First-principles data

W on Hf's site near the interface of amorphous HfO2 on monolayer WS2, 2.3 Å into the amorphous HfO2 from interface 1, at a site bonded to 6 O by HSE06+D3(BJ) (remark: one site in one model; one charge is only metastable; not converged with the cell's size; this method missed its lab check) -> ε(+2/+1) − E_VBM (monolayer WS2) 2.41 eV, (+2/+1) transition level below the conduction band minimum of monolayer WS2 -0.34 eV, (+2/+1) charge transition level above the a-HfO2 VBM 3.68 eV, E_CBM(a-HfO2) − ε(+2/+1) 1.87 eV